DFT results

- OH-terminated amorphous SiO2 (4.1 OH nm⁻²), tetrakis(dimethylamido)hafnium adsorbed on a full inhibitor layer of bis(dimethylamino)dimethylsilane (bound by SiMe2(NMe2)2 + H* → SiC4H12N* + C2H7N; 2.1 per nm²), less one molecule per cell,, 1.45 nm² surface unit cell, gas-phase pressure of 10 Pa: transition-state theory on optB88-vdW//r2SCAN+rVV10 (remark: not checked against measurements; one patch of a glass that a learned potential made; the reference layer relaxed to a lower form; the slab has a lower form; with estimated vibrations) log10 θeq of the intact molecule at 250 °C, neglecting reactions -5.3